Formula  Symmetry  System  Theory  Result
KTb$_{2}$I$_{7}$  C2/m, No. 12  -  r2SCAN+rVV10  enthalpy of formation -1.6 eV/atom
Rh$_{2}$Ge$_{3}$Te$_{3}$  R-3, No. 148  H at an interstitial site  the study of a defect (r2SCAN, against HSE06's band edges)  defect formation energy E$_{f}$ (E$_{F}$ at midgap, most favorable chemical potentials) 1.13 eV